DFT results

* CrB-type YGe in Cmcm, +1.6% biaxial strain in the (001) plane: HSE06 frequency of the lowest Γ-point optical mode (negative values denote imaginary frequencies) 104.9 1/cm
* Y4OS3 in Cmmm: r2SCAN (remark: doubtful: the average over energy may be far from the value at the Fermi level itself, and can even change the other way) mean density of states in a window of roughly ±0.2 eV centred on EF 0.350 states/eV per atom
* AuAsTe4 in C2/m, -1.5% uniaxial strain along [100]: HSE06 calculated band gap Eg 0.0 eV
* MnCoGa in I4mm: PBEsol+DMFT max. long-lived d moment (PM state) 3.039 μB, max. instantaneous d moment 3.308 μB
* ordered Ni2Sn0.5Si0.5O4 in F-43m: MACE-MPA-0 (machine-learned potential) aggregate shear-wave velocity VS 3.542 km s⁻¹, Debye temperature (elastic) 537.4 K
* aluminium orthovanadate in F-43m: r2SCAN enthalpy of formation -2.9 eV per atom
* N2S3O in Cc, at 2 GPa: HSE06+D3(BJ) frequency of the lowest Γ-point optical mode (negative values denote imaginary frequencies) 75.79 1/cm
* Al4Ge in I4/m: r2SCAN theoretical density 3.673 g/cm³, mean distance to the closest neighbouring atom 2.820 angstrom, lattice parameter along the a axis 6.368 angstrom, cell parameter along the c axis 4.026 angstrom, mean bond length between the Ge site and its 12 nearest neighbours 2.853 angstrom
* Co8AgPd in C2/m: EAM (force field) aggregate shear-wave velocity VS 2.344 km s⁻¹, Debye temperature (elastic) 340.8 K
* Ca4AsSbO in I4mm, +1.6% biaxial strain in the (100) plane: r2SCAN frequency of the lowest Γ-point optical mode (negative values denote imaginary frequencies) 87.67 1/cm
* In5AuY in P4/mmm: PBEsol frequency of the lowest Γ-point optical mode (negative values denote imaginary frequencies) 52.79 1/cm, 300 K lattice-scattering resistivity in the basal plane 18.65 micro-ohm cm, ρph(300 K) along c 27.60 micro-ohm cm, e-ph coupling constant 0.555, electron MFP at 300 K 7.121 nm
* PbTiZrO2 in Cmcm: optB88-vdW net spin moment 0.1 μB per atom
* AlGa2N2P in Imm2, +2.4% biaxial strain in the (001) plane: PBEsol lattice parameter along the a axis 3.466 angstrom, b-axis length 10.39 angstrom, cell parameter along the c axis 4.653 angstrom, theoretical density 4.470 g/cm³, mean distance to the closest neighbouring atom 2.003 angstrom, minimum distance from P to its nearest neighbors 2.296 angstrom
* MoTiW2Te8 in P-6m2, +1.5% uniaxial strain along [11-20]: rVV10 (remark: without LO-TO splitting) highest phonon wavenumber at q = 0 (without LO–TO splitting) 266 1/cm
* Ti6N in P-31m: HSE12s calculated band gap Eg 0.0 eV
* Hf3GeO8 in I-42m: PBEsol calculated band gap Eg 4.6 eV
* AlInTeS2 in Cm: rVV10 highest zone-center phonon frequency of the computed cell 425.2 1/cm
* Al4N3P in Cm: PBEsol+D3 (remark: doubtful: it includes the strain energy of another functional's geometry) enthalpy of formation -1.0 eV per atom
* MoTiZr in I4mm: MACE-MPA-0 (machine-learned potential) volume 19 A^3/atom
* CuAg3 in P4/mmm: rev-vdW-DF2 mean density of states in a window of roughly ±0.2 eV centred on EF 0.269 states/eV per atom, ⟨vF⟩ 11.65 10⁵ m/s
* Cu2AgAu in P4/mmm: PET-OMAD-S (machine-learned potential) frequency of the lowest Γ-point optical mode (negative values denote imaginary frequencies) 101.1 1/cm
* alpha-germanium(II) telluride, +1.8% shear strain between [11-20] and [1-100]: PET-OMAD-S (machine-learned potential) strain energy Es 0.890 meV per atom, stress in shear 0.602 GPa
* GaIn2PAs2 in Imm2: evGW0@r2SCAN calculated band gap Eg 0.9 eV
* Hf4IrAu in P4/mmm, +2% uniaxial strain along [001]: HSE06 mean density of states in a window of roughly ±0.2 eV centred on EF 0.342 states/eV per atom, strain energy Es 2.219 meV per atom, uniaxial stress σ (positive in tension) 2.299 GPa